When the (10-11) facet of Cu3Si2 (space group R-3m, rhombohedral) (4.6 Å thick) is calculated with DFT-PBEsol (remark: doubtful), the density of states N(E) averaged over approximately E_F ± 0.2 eV is 0.318 states/eV per atom.
When the (010) facet of BaTeI (space group Immm, orthorhombic) (6.5 Å thick) is calculated with HSE12, the electron affinity is 2.64 eV.
When a neutral palladium monovacancy (VPd) (next to 8 Pd and 4 Sc) in MgScPd6 (space group P4/mmm, tetragonal) (cell size N_atoms = 32) is calculated with DFT-HSE06, the density of states N(E) averaged over approximately E_F ± 0.4 eV is 0.521 states/eV per atom.
When V substituting for Ta (17-fold site) in Ta5Si3N (space group P63/mcm) (5% V) is calculated with DFT-r2SCAN, the lattice parameter a is 7.420 Å, the unit-cell edge length c is 5.371 Å, the mean dopant-site bond length (CN = 2) is 2.136 Å and the lattice volume change on a per-atom basis is -0.559 %.
When a neutral phosphorus monovacancy (VP) in LiSrP (space group P6_3/mmc, hexagonal) (cell size N_atoms = 24) is calculated with DFT (LDA) (remark: doubtful), the total magnetic moment per cell is 0.002 μB and the largest atomic spin magnetic moment is 0.000 μB.
When a neutral yttrium monovacancy (VY) in YPo (space group Fm-3m, cubic) (cell size N_atoms = 32) is calculated with DFT-r2SCAN, the average outward movement of the atoms coordinating the defect site is -0.098 Å and the maximum host-atom displacement is 0.098 Å.
When lead substituting for lithium (PbLi) in Li2H6PtO6 (space group P-3, trigonal) (1/6 substitution) is calculated with rSCAN, the total magnetic moment per cell is 1 μB and the largest atomic spin magnetic moment is 0.197 μB.
We ran DFT-r2SCAN on a neutral calcium-on-zirconium antisite (CaZr) in calcium hexafluorozirconate (space group Cmme, orthorhombic) (cell size N_atoms = 32) (remark: doubtful: the cell's symmetry or starting geometry may have kept it from a lower structure) and found that its average outward movement of the atoms coordinating the defect site is 0.182 Å and its maximum host-atom displacement is 0.348 Å.